Simulation summary

In2Zr3Sr3C2 (P-4m2, No. 115)
functional: r2SCAN
heat of formation: -0.17 eV/atom

FeYLu2 (Pnma, No. 62)
functional: PBE
total magnetic moment per atom: 0.00 μ_B/atom

Ge11C (P3m1, No. 156), +1.6% biaxial strain in the (0001) plane
functional: SCAN
density of states N(E) averaged over approximately E_F ± 0.4 eV: 0.080 states/eV per atom

VN (P-6m2), on the lattice of NbN
functional: r2SCAN
⟨v_F⟩: 2.184 10⁵ m/s

δ′-Ti2N (I41/amd), +3% biaxial strain in the (001) plane, other dimensions held
functional: PBEsol
density of states at the Fermi energy: 0.459 states/eV per atom
total energy per atom referenced to zero strain: 33.92 meV/atom
average in-plane stress (tensile positive): 13.50 GPa

MoWN2I2 (P-6m2, No. 187), at 5 GPa
functional: r2SCAN+rVV10
volume per atom: 15.6 Å³ per atom

In2BiYO6 (P-3m1, No. 164)
functional: PBE
directionally averaged hole effective mass (harmonic mean): 1.752 m0

GaIn3PAs3 (Pmm2, No. 25), -2% biaxial strain in the (001) plane
functional: PBEsol
total energy per atom referenced to zero strain: 5.956 meV/atom
average in-plane stress (tensile positive): -1.828 GPa